gaseous InF2Cl⁻, doublet, anion of: chlorodifluoroindium | ωB97X-D3(BJ) | In(center)–F(ligand) distance: 2.019 Å | d(In–Cl): 2.442 Å | Cl-In-F bond angle: 107 deg | angle subtended at In by two F atoms: 105 deg